With LAK on r2SCAN geometries, we obtain for hexagonal SiC (4H, P6₃mc) with 1.3×10²¹ Ga atoms/cm³ occupying 2.78% of the C positions (periodic array of neutral dopants, site beside 4 Si (hexagonal), at the undoped r2SCAN lattice, site symmetry 3m, no spin-orbit coupling) (remark: not checked against measurements; another form is close in energy, and other methods may prefer it; the valence band edge is ill-defined) a computed mean energy of the lowest minority-spin impurity band in the gap (above the valence band edge) of 0.72 eV, a computed bottom of the lowest minority-spin impurity band in the gap (above the valence band edge) of 0.63 eV, a computed top of the lowest minority-spin impurity band in the gap (above the valence band edge) of 0.81 eV, a fractional occupancy of the lowest in-gap impurity band in the minority spin channel of 100 %, a share on Ga of the lowest minority-spin impurity band in the gap of 31 % and a contribution of the neighbors of Ga to the lowest minority-spin impurity band in the gap of 27 %.
Calculations on hexagonal SiC (4H, P6₃mc) with 1.3×10²¹ Al atoms/cm³ occupying 2.78% of the C positions (periodic array of neutral dopants, site beside 4 Si (quasi-cubic), at the undoped r2SCAN lattice, site symmetry 3m, no spin-orbit coupling) with HSE06 on r2SCAN geometries (remark: not checked against measurements; another form is close in energy, and other methods may prefer it) yield a computed mean energy of the lowest minority-spin impurity band in the gap (above the valence band edge) of 1.14 eV, a computed bottom of the lowest minority-spin impurity band in the gap (above the valence band edge) of 1.11 eV, a computed top of the lowest minority-spin impurity band in the gap (above the valence band edge) of 1.29 eV, a fractional occupancy of the lowest in-gap impurity band in the minority spin channel of 100 %, a share on Al of the lowest minority-spin impurity band in the gap of 22 % and a contribution of the neighbors of Al to the lowest minority-spin impurity band in the gap of 35 %.
Calculations on SiC (polytype 4H, P63mc) with 7.6×10²⁰ cm⁻³ of Ga impurities at 1.56% occupancy of the C sublattice (periodic array of neutral dopants, site beside 4 Si (hexagonal), at the undoped r2SCAN lattice, site symmetry 3m, no spin-orbit coupling) with HSE06 on r2SCAN geometries (remark: not checked against measurements; another form is close in energy, and other methods may prefer it) yield a computed mean energy of the lowest minority-spin impurity band in the gap (above the valence band edge) of 0.90 eV, a computed bottom of the lowest minority-spin impurity band in the gap (above the valence band edge) of 0.87 eV, a computed top of the lowest minority-spin impurity band in the gap (above the valence band edge) of 0.92 eV, a fractional occupancy of the lowest in-gap impurity band in the minority spin channel of 100 %, a share on Ga of the lowest minority-spin impurity band in the gap of 30 % and a contribution of the neighbors of Ga to the lowest minority-spin impurity band in the gap of 26 %.
Calculations on hexagonal SiC (4H, P6₃mc) with 1.0×10²¹ N atoms/cm³ occupying 2.08% of the Si positions (periodic array of neutral dopants, site beside 4 C (hexagonal), at the undoped r2SCAN lattice, site symmetry 3m, no spin-orbit coupling) with HSE06 on r2SCAN geometries (remark: not checked against measurements; another form is close in energy, and other methods may prefer it) yield a computed mean energy of the lowest minority-spin impurity band in the gap (above the valence band edge) of 0.31 eV, a computed bottom of the lowest minority-spin impurity band in the gap (above the valence band edge) of 0.29 eV, a computed top of the lowest minority-spin impurity band in the gap (above the valence band edge) of 0.51 eV, a fractional occupancy of the lowest in-gap impurity band in the minority spin channel of 100 %, a share on N of the lowest minority-spin impurity band in the gap of 22 % and a contribution of the neighbors of N to the lowest minority-spin impurity band in the gap of 25 %.
Calculations on SiC (polytype 4H, P63mc) with 7.6×10²⁰ cm⁻³ of Al impurities at 1.56% occupancy of the C sublattice (periodic array of neutral dopants, site beside 4 Si (hexagonal), at the undoped r2SCAN lattice, site symmetry 3m, no spin-orbit coupling) with LAK on r2SCAN geometries (remark: not checked against measurements; another form is close in energy, and other methods may prefer it) yield a computed mean energy of the lowest minority-spin impurity band in the gap (above the valence band edge) of 1.07 eV, a computed bottom of the lowest minority-spin impurity band in the gap (above the valence band edge) of 1.03 eV, a computed top of the lowest minority-spin impurity band in the gap (above the valence band edge) of 1.08 eV, a fractional occupancy of the lowest in-gap impurity band in the minority spin channel of 100 %, a share on Al of the lowest minority-spin impurity band in the gap of 20 % and a contribution of the neighbors of Al to the lowest minority-spin impurity band in the gap of 31 %.